Computed values

Q: What does harmonic transition-state theory on r2SCAN+rVV10//rev-vdW-DF2 give for the surface reaction WO2Cl2(ads) + B(ads) → WO2Cl(ads) + BCl(ads) on W(110) (remark: the same calculation in rev-vdW-DF2 missed its lab check on barriers; a pose with a barely broken bond is lower)?
A: The log10 of the forward rate constant in s⁻¹ (200 °C, per site at unit coverages) is 6.1, the log10 of the forward rate constant in s⁻¹ (300 °C, per site at unit coverages) is 7.2 and the log10 of the forward rate constant in s⁻¹ (400 °C, per site at unit coverages) is 8.1.

Task: estimate the harmonic transition-state theory on r2SCAN+rVV10//rev-vdW-DF2 result for H atom transfer from adsorbed CHOH to the Si-terminated (112) surface of tetragonal WSi2, leaving COH* (remark: the same calculation in rev-vdW-DF2 missed its lab check on barriers; the surface itself rearranges).
Answer: log10 of the forward rate constant in s⁻¹ (200 °C) 1.3, log10 of the forward rate constant in s⁻¹ (300 °C) 3.4 and log10 of the forward rate constant in s⁻¹ (400 °C) 4.9

Task: estimate the harmonic transition-state theory on RPBE//rev-vdW-DF2 result for cleavage of adsorbed cyclo[CH(SiCl3)CHCHCHCH] into adsorbed cyclopentadienyl and adsorbed SiCl3 on the mixed Co/Si-terminated CoSi(100) surface.
Answer: log10 of the forward rate constant in s⁻¹ (200 °C) -2.9, log10 of the forward rate constant in s⁻¹ (300 °C) -0.2, log10 of the forward rate constant in s⁻¹ (400 °C) 1.8, log10 of the backward rate constant in s⁻¹ (300 °C, per site at unit coverages) -7.6 and log10 of the reaction probability per collision from the gas (300 °C) -19.0

Task: estimate the harmonic transition-state theory on optB88-vdW//rev-vdW-DF2 result for CH3O* dissociation to CH3* + O* on Ni-terminated δ-Ni2Si(100) (cell axes ordered b < a < c) (remark: the same calculation in rev-vdW-DF2 missed its lab check on barriers).
Answer: log10 of the forward rate constant in s⁻¹ (200 °C) -1.3, log10 of the forward rate constant in s⁻¹ (300 °C) 1.2, log10 of the forward rate constant in s⁻¹ (400 °C) 3.0 and log10 of the backward rate constant in s⁻¹ (300 °C, per site at unit coverages) -1.5

Q: What does harmonic transition-state theory on optB88-vdW//rev-vdW-DF2 give for the bond scission of adsorbed CH3NCH that gives CH3N* and CH* on the Si-terminated (111) surface of CoSi2 (remark: the same calculation in rev-vdW-DF2 missed its lab check on barriers)?
A: The log10 of the forward rate constant in s⁻¹ (200 °C) is -1.9, the log10 of the forward rate constant in s⁻¹ (300 °C) is 0.7, the log10 of the forward rate constant in s⁻¹ (400 °C) is 2.5 and the log10 of the backward rate constant in s⁻¹ (300 °C, per site at unit coverages) is 9.7.

Q: What does harmonic transition-state theory on rev-vdW-DF2 give for the surface step Al(C2H5)3Cl* + Rh(PF3)2* → Al(C2H5)2Cl* + Rh(C2H5)(PF3)2* on the Al/Rh-terminated (110) face of RhAl (remark: this method missed its lab check on barriers; only an estimate, as no saddle converged; further bonds break past the saddle)?
A: The log10 of the forward rate constant in s⁻¹ (200 °C, per site at unit coverages) is 1.3, the log10 of the forward rate constant in s⁻¹ (300 °C, per site at unit coverages) is 3.2, the log10 of the forward rate constant in s⁻¹ (400 °C, per site at unit coverages) is 4.6 and the log10 of the backward rate constant in s⁻¹ (300 °C, per site at unit coverages) is 0.5.

Task: estimate the harmonic transition-state theory on r2SCAN+rVV10//rev-vdW-DF2 result for the reaction HMe-amd* → Me-amd* + H* on Ru/Si-terminated CsCl-type RuSi(110) (HMe-amd: N,N'-dimethylacetamidine, Me-amd: N,N'-dimethylacetamidinate) (remark: the same calculation in rev-vdW-DF2 missed its lab check on barriers).
Answer: log10 of the forward rate constant in s⁻¹ (200 °C) 6.1, log10 of the forward rate constant in s⁻¹ (300 °C) 7.1, log10 of the forward rate constant in s⁻¹ (400 °C) 7.9, log10 of the backward rate constant in s⁻¹ (300 °C, per site at unit coverages) 3.7 and log10 of the reaction probability per collision from the gas (300 °C) 0.0

Task: estimate the harmonic transition-state theory on optB88-vdW//rev-vdW-DF2 result for the reaction HCOOH* + I* → HCOO* + HI* on Cu(111) (remark: the same calculation in rev-vdW-DF2 missed its lab check on barriers).
Answer: log10 of the forward rate constant in s⁻¹ (200 °C, per site at unit coverages) 2.4, log10 of the forward rate constant in s⁻¹ (300 °C, per site at unit coverages) 4.2, log10 of the forward rate constant in s⁻¹ (400 °C, per site at unit coverages) 5.4 and log10 of the backward rate constant in s⁻¹ (300 °C, per site at unit coverages) 12.8

Q: What does harmonic transition-state theory on rev-vdW-DF2 give for the dissociation of adsorbed MoO2Br2 into adsorbed MoOBr2 and O on O-precovered Mo(110) (8.0 O atoms per nm²) (surface cell area 1.12 nm²) (remark: this method missed its lab check on clean surfaces' barriers; the layer rearranges into a higher form than its reference, and a lower one may exist; it may split as it lands; the barrier may be far too high, as the path may not begin at the reactant's lowest pose; the saddle has no imaginary mode on a rigid slab)?
A: The log10 of the forward rate constant in s⁻¹ (200 °C) is 7.5, the log10 of the forward rate constant in s⁻¹ (300 °C) is 8.4 and the log10 of the forward rate constant in s⁻¹ (400 °C) is 9.1.

Q: What does harmonic transition-state theory on RPBE//rev-vdW-DF2 give for the fragmentation of adsorbed Mo(CO)5 into Mo(CO)4 and CO adspecies on Si-terminated t-MoSi2(112)?
A: The log10 of the forward rate constant in s⁻¹ (200 °C) is 5.5, the log10 of the forward rate constant in s⁻¹ (300 °C) is 6.6, the log10 of the forward rate constant in s⁻¹ (400 °C) is 7.4 and the log10 of the backward rate constant in s⁻¹ (300 °C, per site at unit coverages) is 9.0.

Task: estimate the harmonic transition-state theory on RPBE//rev-vdW-DF2 result for the reaction NHN* → N2* + H* on N-terminated ε-TaN(10-11).
Answer: log10 of the forward rate constant in s⁻¹ (200 °C) 0.4, log10 of the forward rate constant in s⁻¹ (300 °C) 2.6, log10 of the forward rate constant in s⁻¹ (400 °C) 4.2 and log10 of the backward rate constant in s⁻¹ (300 °C, per site at unit coverages) -1.2

Task: estimate the harmonic transition-state theory on RPBE//rev-vdW-DF2 result for the reaction Ru(Me-amd)2(CO)2* → Ru(CH3NC(CH2)NCH3)(Me-amd)(CO)2* + H* on Ru(10-11) (Me-amd: N,N'-dimethylacetamidinate).
Answer: log10 of the forward rate constant in s⁻¹ (200 °C) 10.4, log10 of the forward rate constant in s⁻¹ (300 °C) 10.9, log10 of the forward rate constant in s⁻¹ (400 °C) 11.3, log10 of the backward rate constant in s⁻¹ (300 °C, per site at unit coverages) 10.0 and log10 of the reaction probability per collision from the gas (300 °C) -2.6